Q: What does PBE+D4 give for KAgHN in R3m (remark: doubtful: it includes the strain energy of another functional's geometry)?
A: The E_mix (ref. K2HN and Ag2HN, both R3m) is -78.08 meV/atom.